Calculated properties

At the PBEsol level, BaAgAu2Zn (I-4m2) shows a volume per atom of 22.8 Å3/atom.

According to HSE06, CaSn2S3 (I4/mmm) ([100] axis strained uniaxially by +1%) has a volume per atom of 24.4 Å3/atom.

At the r2SCAN-L level, TiAlC2 (P4/mmm) shows a volume per atom of 10.0 Å3/atom.

At the Stillinger-Weber (force field) level, ordered Cd0.25Hg0.25Zn0.5S (Cm) shows a volume per atom of 22.3 Å3/atom.